Calculated properties

The Nb_Mg defect in rock salt MgO (charge +3, atom: Mg with 6 O at 2.02 to 2.19 Å, 3.1 Å from the defect) was studied in r²SCAN ΔSCF (remark: such values missed their lab check, which had only other elements; the frozen core may make Mg's shifts 10 to 20% too large), where its Mg 2p core-level binding energy shift from the defect-free crystal equals 1.30 eV, its initial-state term of ΔEB(Mg 2p) (defective minus perfect crystal) equals 1.32 eV and its final-state contribution to the Mg 2p core-level shift relative to the perfect crystal equals -0.02 eV.